{"compound": "aqueous [Mo(C2H4NO2)(H2O)4]²⁺", "system": "octahedral, quartet, ligand bound by 1 amine N and 1 carboxyl O; ligand, in any protonation state: glycinate", "method": "ωB97M-V/SMD//B3LYP-D4 with no outer waters", "Wiberg bond index (WBI) for Mo–O(carboxyl)": 0.52, "Mo–N(amine) Wiberg bond index": 0.44, "smallest WBI between Mo and a coordinated water molecule": 0.32, "greatest Mo–Ow Wiberg index among the water ligands": 0.36}